Computed values

Formula & Symmetry & System & Theory & Remark & Result \\
\hline
In$_3$Cu$_4$Ag & P3m1, No. 156 & - & r²SCAN & - & formation energy per atom 0.21 eV/atom \\
SnNiFe$_2$ & P4/mmm, No. 123 & - & GGA-PBEsol & without LO-TO splitting & highest phonon wavenumber at q = 0 (without LO–TO splitting) 270 1/cm \\
Cs2LiInCl6 & Fm-3m & on the lattice of Cs2LiFeCl6 & r²SCAN & doubtful & hole effective mass m$_h$* harmonically averaged over directions 1.317 m₀ \\
Zn$_4$AuY & F$\bar{4}$3m, No. 216 & - & MACE-MPA-0 (machine-learned potential) & - & frequency of the lowest Γ-point optical mode (negative values denote imaginary frequencies) -34.03 1/cm \\